Simulation summary

Formula, Space group, Case, Functional, Remark, Result
tetragonal ScHf2Zn3, P4/mmm, -, DFT (r2SCAN), -, electronic DOS in a window of about ±0.4 eV centered on the Fermi energy 0.610 states/eV per atom
orthorhombic CaPtAl, Pbcm, "neutral platinum-on-calcium antisite defect (Pt_Ca), 24-atom simulation cell, with respect to the elemental phases", DFT-PBEsol, -, formation energy E_f 1.18 eV
rhombohedral SrCu, R-3m, -, r2SCAN+SOC, doubtful, ⟨vF⟩ 4.662 10⁵ m/s
(110) cubic LaYAgAl surface, F-43m, thickness t = 7.8 Å, DFT-PBEsol, doubtful, electronic DOS in a window of about ±0.2 eV centered on the Fermi energy 0.928 states/eV per atom
hexagonal Co2Al5, P63/mmc, "indium-on-aluminum substitution (In_Al) (next to 10 Al and 3 Co), substituted fraction x = 1/20", vdW-DF, -, electronic DOS in a window of about ±0.4 eV centered on the Fermi energy 0.292 states/eV per atom
Zr3CoAl3Sn2, P-62m, -, DFT-PBEsol, -, theoretical E_gap 0.00 eV
PtS, P42/mmc, "neutral Pt vacancy, under +1.5% of biaxial strain in the (001) plane, 32-atom cell, Pt-rich", DFT-PBEsol, -, formation energy E_f 2.28 eV
Ti3PtC2, P63/mmc, -, r2SCAN+SOC, -, electronic DOS in a window of about ±0.4 eV centered on the Fermi energy 0.503 states/eV per atom
Au2ZnAl2, Pmmn, "(010) surface, 8.7 Å film", HISS+SOC, -, electronic DOS in a window of about ±0.2 eV centered on the Fermi energy 0.280 states/eV per atom
(100) tetragonal Mg2Zn2Al surface, P4/mbm, thickness t = 6.6 Å, N12, doubtful, electronic DOS in a window of about ±0.2 eV centered on the Fermi energy 0.482 states/eV per atom
orthorhombic Na3Ba2SrAsSb2, Amm2, -, PET-MAD-S 1.6 (machine-learned potential), -, E_form -1.07 eV per atom
(110) monoclinic KAg3Te2 surface, C2/m, thickness t = 4.3 Å, DFT (r2SCAN), -, E_vac − E_CBM 2.44 eV
SrMg2PtSi, I4mm, "(100) surface, 11.0 Å film", r2SCAN+D3(BJ), -, WF 3.68 eV
(010) monoclinic VMo4 surface, C2/m, thickness t = 8.7 Å, r2SCAN+SOC, doubtful: it includes the strain energy of another functional's geometry, surface energy 3.05 J/m2
PdNiSn4, P21/c, "(010) surface, 7.0 Å film", DFT-PBEsol, "doubtful: the cells may differ in a second way, such as a distortion that only some of them made, so their differences needn't come from the stated change", WF 4.23 eV
(100) tetragonal Ag2CdSiS4 surface, I-42m, thickness t = 5.5 Å, DFT (r2SCAN), -, E_vac − E_CBM 3.38 eV